Computed values

* bare (100) face of MgO, Si atom (bonded to 3 H and N; one of 2 alike) of intact adsorbed trisilylamine, at a coverage of 0.71/nm²: PBEsol ΔSCF on r²SCAN+rVV10 geometries (remark: not checked against measurements; at best metastable, as a reacted form is lower) Si 2p3/2 BE shift from the gas-phase SiH₃(NSi₂H₆) value for Si with bonds to 3 H and N -1.59 eV
* bare Mo(110) slab, Si atom (in SiH2; bonded to 2 H, and to 4 Mo of the surface) of the adsorbed product of the step SiH2Cl* → SiH2* + Cl* (earlier: SiH2Cl2 dissociates at its bond to Cl), at a coverage of 0.89/nm²: RPBE ΔSCF on r²SCAN+rVV10 geometries (remark: not checked against measurements; the product may have lower forms) Si 2p3/2 XPS chemical shift vs. Si bonded to 2 H and 2 Cl in SiH₂Cl₂ vapor with the adsorbate-free surface's work function added -5.04 eV
* Ru(0001)-(2×2) with 0.25 ML of O in hcp sites, Si atom (in Cl4Si2; bonded to 2 Cl and Si, and to 2 Ru of the surface) of reacted Si2Cl6 (split into Cl4Si2 (on O and Ru) and 2 × Cl (on Ru)), at a coverage of 0.99/nm²: r²SCAN ΔSCF on r²SCAN+rVV10 geometries (remark: not checked against measurements; other products may be lower) vacuum-referenced Si 2p3/2 binding-energy shift (work function of the adsorbate-free surface added) vs. gas-phase Si₂Cl₆ (Si bonded to 3 Cl and Si) -3.38 eV, Si 2p3/2 core-level shift in the initial-state approximation (referenced to Si bonded to 3 Cl and Si in gas-phase Si₂Cl₆, with the pre-adsorption work function added) -0.72 eV, final-state effect on the silicon 2p3/2 core-level shift from silicon bonded to 3 Cl and another Si in an isolated Si₂Cl₆ molecule after vacuum-level alignment with the adsorbate-free surface's work function -2.66 eV
* amorphous SiO2 with 4.1 OH per nm², Si atom (in C6H16NSi; bonded to 2 H and N, and to O of the surface) of reacted SiH3(NiPr2) (split into C6H16NSi (on O) and H (on Si)), coverage 0.69 per nm²: PBEsol ΔSCF on r²SCAN+rVV10 geometries (remark: not checked against measurements; one small patch, and a learned potential made the glass; the surface is metastable, as it has a lower form; other products may be lower) Si 2p3/2 BE shift from the gas-phase SiH₃(NiPr₂) value for Si with bonds to 3 H and N 1.00 eV
* hydroxylated α-Al₂O₃ (0001) facet with bridge-bonded OH at a surface concentration of 15.3/nm², Si atom (bonded to 2 H and 2 I, and to O of the surface) of intact adsorbed SiH2I2, at a coverage of 0.73/nm²: HSE06 ΔSCF on r²SCAN+rVV10 geometries (remark: not checked against measurements) ΔBE(Si 2p3/2) vs. Si bonded to 2 H and 2 I in SiH₂I₂(g) -2.08 eV
* bare a-InGaZnO₄, Si atom (in C6H15O3Si; bonded to 3 O, and to O of the surface) of reacted Si(OEt)4 (split into C6H15O3Si (on O and Zn) and C2H5O (on Zn)), at a coverage of 0.86/nm²: r²SCAN ΔSCF on r²SCAN+rVV10 geometries (remark: not checked against measurements; one small patch, and a learned potential made the glass; other products may be lower) core-level Si 2p3/2 binding-energy shift (relative to Si bonded to 4 O in gaseous Si(OEt)4) 0.75 eV, initial-state part of the Si 2p3/2 shift (relative to Si bonded to 4 O in gaseous Si(OEt)4) 1.85 eV, final-state (screening) part of the Si 2p3/2 shift (relative to Si bonded to 4 O in gaseous Si(OEt)4) -1.10 eV
* clean Si(100)-p(2×2) with buckled dimers, Si atom (in Cl5Si2; bonded to 3 Cl and Si) of reacted Si2Cl6 (split into Cl5Si2 (on Si) and Cl (on Si)), at a coverage of 0.85/nm²: PBEsol ΔSCF on r²SCAN+rVV10 geometries (remark: not checked against measurements; other products may be lower) Si 2p3/2 XPS chemical shift referenced to the Si atom bonded to Si and 3 Cl in the free Si₂Cl₆ molecule -1.39 eV
* bare Ir(111), Si atom (in SiH; bonded to H, and to 3 Ir of the surface) of reacted SiH2I2 (split into SiH (on Ir), H (on Ir) and 2 × I (on Ir)), coverage 0.98 per nm²: RPBE ΔSCF on r²SCAN+rVV10 geometries (remark: not checked against measurements; other products may be lower) Si 2p3/2 XPS chemical shift vs. Si bonded to 2 H and 2 I in SiH₂I₂ vapor with the adsorbate-free surface's work function added -2.89 eV
* uncovered (111) face of In₂O₃ in its bixbyite form, Si atom (in C3H9Si; bonded to 3 C, and to O of the surface) of reacted SiMe3Cl (split into C3H9Si (on O) and Cl (on In)), at a coverage of 0.56/nm²: HSE06 ΔSCF on r²SCAN+rVV10 geometries (remark: not checked against measurements; other products may be lower) Si 2p3/2 core-electron binding energy shift (ΔCEBE) from the Si site with 3 C and one Cl as bonded neighbours in an isolated SiMe3Cl molecule -1.45 eV
* (0001)-oriented β-Si₃N₄ with surface concentrations of 6.0 × 10¹⁴ NH₂/cm² and 6.0 × 10¹⁴ NH/cm², Si atom (in C4H13N2Si; bonded to H and 2 N, and to N of the surface) of the adsorbed product of the step N-H* + SiH(NMe2)3 → N-SiH(NMe2)2* + HNMe2, at a coverage of 0.67/nm²: PBEsol ΔSCF on r²SCAN+rVV10 geometries (remark: not checked against measurements; the product may have lower forms) core-level Si 2p3/2 binding-energy shift (relative to Si bonded to H and 3 N in gaseous SiH(NMe2)3) -1.08 eV
* hydroxyl-covered monoclinic HfO₂(1̄11) with OH densities of 2.3 nm⁻² (terminal) and 2.3 nm⁻² (bridging), Si atom (in Cl5Si2; bonded to 3 Cl and Si) of the adsorbed product of the step O-H* + Si2Cl6 → O-Si(SiCl3)Cl2* + HCl (SiCl3 = trichlorosilyl), at a coverage of 0.76/nm²: PBEsol ΔSCF on r²SCAN+rVV10 geometries (remark: not checked against measurements; the product may have lower forms) Si 2p3/2 XPS chemical shift referenced to the Si atom bonded to Si and 3 Cl in the free Si₂Cl₆ molecule -2.36 eV
* bare (100) face of TiN, Si atom (in C3H7Cl2Si; bonded to C and 2 Cl, and to Ti of the surface) of reacted Si(nPr)Cl3 (split into C3H7Cl2Si (on Ti) and Cl (on Ti)), at a coverage of 0.86/nm²: r²SCAN ΔSCF on r²SCAN+rVV10 geometries (remark: not checked against measurements; other products may be lower) core-level Si 2p3/2 binding-energy shift (relative to Si bonded to C and 3 Cl in gaseous Si(nPr)Cl3, after adding the adsorbate-free surface's work function) -5.05 eV, initial-state part of the Si 2p3/2 shift (relative to Si bonded to C and 3 Cl in gaseous Si(nPr)Cl3, after adding the adsorbate-free surface's work function) -2.67 eV, final-state (screening) part of the Si 2p3/2 shift (relative to Si bonded to C and 3 Cl in gaseous Si(nPr)Cl3, after adding the adsorbate-free surface's work function) -2.38 eV
* clean NiSi(010) surface (indexed in Pnma with b as the shortest axis), Si atom (bonded to 3 H, and to 2 Ni and Si of the surface) of intact adsorbed SiH3, at a coverage of 0.89/nm²: PBEsol ΔSCF on r²SCAN+rVV10 geometries (remark: not checked against measurements; the thin slab distorts; the surface is metastable, as it has a lower form; at best metastable, as a reacted form is lower) XPS chemical shift of Si 2p3/2 vs. Si bonded to 4 H in SiH₄(g) (adsorbate-free surface work function added) -2.20 eV
* bare Rh(111) slab, Si atom (bonded to 3 C and Cl) of intact adsorbed SiMe3Cl, at a coverage of 1.01/nm²: PBEsol ΔSCF on r²SCAN+rVV10 geometries (remark: not checked against measurements; at best metastable, as a reacted form is lower) BE(Si 2p3/2) + Φ(adsorbate-free surface) − BE(Si 2p3/2, Si bonded to 3 C and Cl in SiMe3Cl gas) -0.60 eV
* bare NiAl(110), Si atom (bonded to 3 H, and to 2 Ni of the surface) of intact adsorbed SiH3, coverage 1.08 per nm²: r²SCAN ΔSCF on r²SCAN+rVV10 geometries (remark: not checked against measurements) XPS chemical shift of Si 2p3/2 vs. Si bonded to 4 H in SiH₄(g) (adsorbate-free surface work function added) -2.60 eV, initial-state Si 2p3/2 binding energy shift (vs. Si bound to 4 H in gaseous SiH₄, work function of the adsorbate-free surface added) 0.97 eV, relaxation contribution to the Si 2p3/2 chemical shift relative to Si bonded to 4 H in the free SiH₄ molecule, after addition of the adsorbate-free substrate's work function -3.57 eV
* surface-hydroxylated bixbyite-structured Y₂O₃(111) bearing 3.1 bridge-bonded OH per nm², Si atom (in C3H9Si; bonded to 3 C, and to O of the surface) of the adsorbed product of the step O-H* + SiMe3(NMe2) → O-SiMe3* + HNMe2, at a coverage of 0.52/nm²: PBEsol ΔSCF on r²SCAN+rVV10 geometries (remark: not checked against measurements; the product may have lower forms) Si 2p3/2 core-electron binding energy shift (ΔCEBE) from Si attached to N and 3 C in an isolated Me3SiNMe2 molecule -1.00 eV
* AlN(0001), with three F for every four top Al atoms, Si atom (in Cl3Si; bonded to 3 Cl, and to F of the surface) of reacted SiCl4 (split into Cl3Si (on F) and Cl (on Al)), coverage 1.00 per nm²: HSE06 ΔSCF on r²SCAN+rVV10 geometries (remark: not checked against measurements; the slab has an unscreened polarization field; other products may be lower) ΔEB(Si 2p3/2) relative to Si bound to 4 Cl in SiCl₄(g) 0.79 eV
* clean (1̄11)-oriented monoclinic ZrO₂ surface, Si atom (in SiH3; bonded to 3 H, and to O of the surface) of reacted SiH4 (split into SiH3 (on O) and H (on Zr)), at a coverage of 0.75/nm²: r²SCAN ΔSCF on r²SCAN+rVV10 geometries (remark: not checked against measurements; other products may be lower) ΔEB(Si 2p3/2) relative to Si bound to 4 H in SiH₄(g) -1.39 eV, initial-state Si 2p3/2 chemical shift referenced to Si bonded to 4 H atoms in the free SiH₄ molecule 0.14 eV, final-state contribution to the Si 2p3/2 core-level shift relative to Si bonded to 4 H in gas-phase SiH₄ -1.53 eV
* bare W(110) slab, Si atom (bonded to 4 F, and to W of the surface) of intact adsorbed SiF4, at a coverage of 0.88/nm²: r²SCAN ΔSCF on r²SCAN+rVV10 geometries (remark: not checked against measurements; partly dissociated, with a bond stretched by over 18%; at best metastable, as a reacted form is lower) XPS chemical shift of Si 2p3/2 vs. Si bonded to 4 F in SiF₄(g) (adsorbate-free surface work function added) -5.01 eV, initial-state Si 2p3/2 binding energy shift (vs. Si bound to 4 F in gaseous SiF₄, work function of the adsorbate-free surface added) -0.86 eV, relaxation contribution to the Si 2p3/2 chemical shift relative to Si bonded to 4 F in the free SiF₄ molecule, after addition of the adsorbate-free substrate's work function -4.15 eV
* bare (110) face of RuAl, Si atom (bonded to 3 C and Cl) of intact adsorbed SiMe3Cl, at a coverage of 1.00/nm²: RPBE ΔSCF on r²SCAN+rVV10 geometries (remark: not checked against measurements; at best metastable, as a reacted form is lower; the hole is probably overscreened in this small cell) BE(Si 2p3/2) + Φ(adsorbate-free surface) − BE(Si 2p3/2, Si bonded to 3 C and Cl in SiMe3Cl gas) -0.85 eV